Simulation summary

When AlVTe₂O₈ (P2₁/c) is calculated with r2SCAN+D4, the ρ_calc is 4.99 g/cm^3 and the energy above the convex hull of competing phases is -2 meV per atom.
We ran r2SCAN on WRe₂N (P6̄m2) and found that its ρ_calc is 18.93 g/cm^3, its cohesion energy is 7.14 eV per atom and its total DOS at the Fermi energy is 0.38 per eV per atom.
When Li₄CaGe₄ (Cmmm) (without spin polarization) is calculated with r2SCAN, the ρ_calc is 3.45 g/cm^3, the cohesion energy is 2.91 eV per atom and the total DOS at the Fermi energy is 0.299 per eV per atom.
We ran r2SCAN on Hf₃GeO₈ (P4̄3m) and found that its ρ_calc is 9.57 g/cm^3, its energy above the convex hull of competing phases is 13 meV per atom and its cohesion energy is 7.11 eV per atom.
When NaAlSbAs₃ (Pnma) is calculated with r2SCAN+rVV10, the ρ_calc is 4.47 g/cm^3, the energy above the convex hull of competing phases is 16 meV per atom and the cohesion energy is 3.18 eV per atom.
When HgBe₄TeSe₃ (Cm) is calculated with r2SCAN, the ρ_calc is 5.49 g/cm^3 and the cohesion energy is 3.49 eV per atom.
We ran r2SCAN+rVV10 on Cs₂Cd₃Te₄ (P2/c) and found that its ρ_calc is 5.41 g/cm^3, its energy above the convex hull of competing phases is -34 meV per atom and its cohesion energy is 2.60 eV per atom. As measured, Cs2Cd3Te4 (phase not stated) has a density of 5.54 g/cm³.
When LiBaAlV2Si3O12 (P21) is calculated with r2SCAN+U, the ρ_calc is 3.91 g/cm^3 and the energy above the convex hull of competing phases is 34 meV per atom.
When NiBe₂Al₄ (Cmcm) is calculated with PBEsol, the ρ_calc is 3.47 g/cm^3, the energy above the convex hull of competing phases is 108 meV per atom and the total DOS at the Fermi energy is 0.27 per eV per atom.
We ran r2SCAN on Rb₁₀Pt₉S₁₄ (R3m) and found that its ρ_calc is 5.45 g/cm^3, its energy above the convex hull of competing phases is 80 meV per atom and its cohesion energy is 3.92 eV per atom.
We ran r2SCAN+U on Mn3FeO4 (C2/m) and found that its ρ_calc is 5.47 g/cm^3 and its energy above the convex hull of competing phases is 14 meV per atom.
We ran r2SCAN+rVV10 on SnTaTe2 (P-6m2) and found that its ρ_calc is 8.21 g/cm^3, its energy above the convex hull of competing phases is 113 meV per atom, its cohesion energy is 4.43 eV per atom and its total DOS at the Fermi energy is 0.54 per eV per atom.
We ran r2SCAN on CaLu3AlSiO9 (P21/c) and found that its ρ_calc is 6.53 g/cm^3, its energy above the convex hull of competing phases is 24 meV per atom and its cohesion energy is 6.83 eV per atom.
When Sc₂BeC₂ (I4/mmm) is calculated with r2SCAN, the ρ_calc is 3.22 g/cm^3, the energy above the convex hull of competing phases is 71 meV per atom, the cohesion energy is 5.92 eV per atom and the total DOS at the Fermi energy is 0.30 per eV per atom.
We ran r2SCAN+rVV10 on Sn₃AsTe₂ (P3̄m1) and found that its ρ_calc is 6.68 g/cm^3, its energy above the convex hull of competing phases is 34 meV per atom, its cohesion energy is 3.26 eV per atom and its total DOS at the Fermi energy is 0.45 per eV per atom.
We ran r2SCAN+rVV10 on KHg₂NbMo₂Te₂Se₄ (Cmcm) and found that its ρ_calc is 7.39 g/cm^3, its energy above the convex hull of competing phases is 29 meV per atom and its cohesion energy is 3.74 eV per atom.
We ran r2SCAN+U on CuTcO₄ (I4̄) and found that its ρ_calc is 3.08 g/cm^3 and its energy above the convex hull of competing phases is 34 meV per atom.
When Ho₄In₂O₉ (Cmc2₁) is calculated with HSE06, the ρ_calc is 8.14 g/cm^3 and the energy above the convex hull of competing phases is 37 meV per atom.
We ran r2SCAN+rVV10 on Ag₂Mg₇Cd₄I₁₈Br₆ (P312) and found that its ρ_calc is 5.02 g/cm^3, its energy above the convex hull of competing phases is 40 meV per atom and its cohesion energy is 2.64 eV per atom.
We ran r2SCAN+rVV10 on InZrS₃ (P3̄1m) and found that its ρ_calc is 3.91 g/cm^3, its energy above the convex hull of competing phases is 83 meV per atom and its cohesion energy is 4.85 eV per atom.
When Ti₄SiC₃ MAX phase is calculated with r2SCAN, the ρ_calc is 4.59 g/cm^3, the energy above the convex hull of competing phases is -2 meV per atom, the cohesion energy is 6.72 eV per atom and the total DOS at the Fermi energy is 0.35 per eV per atom. Measurements on it find a density of 4.59 g/cm³ (theoretical density from lattice parameters).
We ran r2SCAN on K₂ZrO₃ (Cmc2₁) and found that its ρ_calc is 3.37 g/cm^3, its energy above the convex hull of competing phases is 6 meV per atom and its cohesion energy is 5.34 eV per atom. Experimentally, K2ZrO3 (Pnma) has a density of 3.3 g/cm³ (single crystal, X-ray density, X-ray diffraction).
When TbTeF (R3m) is calculated with r2SCAN, the ρ_calc is 6.93 g/cm^3.
We ran r2SCAN+U on Mn₂PtO₆ (Pbcn) and found that its ρ_calc is 7.67 g/cm^3 and its energy above the convex hull of competing phases is 22 meV per atom.
We ran r2SCAN on Y₂Au₆Cd (Immm) and found that its ρ_calc is 13.41 g/cm^3, its energy above the convex hull of competing phases is 41 meV per atom, its cohesion energy is 3.95 eV per atom and its total DOS at the Fermi energy is 0.35 per eV per atom.
We ran r2SCAN on CuSc2InS4 (R3m) and found that its ρ_calc is 4.02 g/cm^3, its energy above the convex hull of competing phases is 55 meV per atom and its cohesion energy is 4.77 eV per atom.
We ran r2SCAN on ScZr₂ (P6₃/mmc) and found that its ρ_calc is 5.28 g/cm^3, its cohesion energy is 5.12 eV per atom and its total DOS at the Fermi energy is 1.167 per eV per atom.
When Ba₂SrAl₆Si₂O₁₆ (C2) is calculated with r2SCAN, the ρ_calc is 3.53 g/cm^3, the energy above the convex hull of competing phases is 51 meV per atom and the cohesion energy is 6.29 eV per atom.
When SrAg₆Al₄Ge₂O₁₂ (Cm) is calculated with r2SCAN, the ρ_calc is 6.31 g/cm^3, the energy above the convex hull of competing phases is 30 meV per atom, the cohesion energy is 5.07 eV per atom and the total DOS at the Fermi energy is 0.03 per eV per atom.
When ZnSiO₃ (R3c) is calculated with r2SCAN, the ρ_calc is 5.61 g/cm^3, the energy above the convex hull of competing phases is 225 meV per atom and the cohesion energy is 5.20 eV per atom. Experimentally, ZnSiO3 (ilmenite, R-3) has a density of 5.253 g/cm³ (X-ray density, powder X-ray diffraction).
We ran r2SCAN on Pt₁₀Zn₇Ga₃ (Pmm2) and found that its ρ_calc is 15.18 g/cm^3, its energy above the convex hull of competing phases is 31 meV per atom, its cohesion energy is 4.39 eV per atom and its total DOS at the Fermi energy is 0.19 per eV per atom.
We ran r2SCAN on Be₃GeAs₂Te₂ (P4̄m2) and found that its ρ_calc is 4.95 g/cm^3, its energy above the convex hull of competing phases is 8 meV per atom and its cohesion energy is 3.54 eV per atom.